the reaction HI* → H* + I* on Ru(0001) precovered with 2.5 acac per nm², 1.59 nm² cell, acac: acetylacetonate / RPBE//rev-vdW-DF2 (remark: the layer rearranges into a higher form than its reference, and a lower one may exist; a lower path, on which other bonds change too, may exist; the saddle is mainly another motion than the bond's breaking) / reverse reaction barrier with respect to separately adsorbed products: 3.02 eV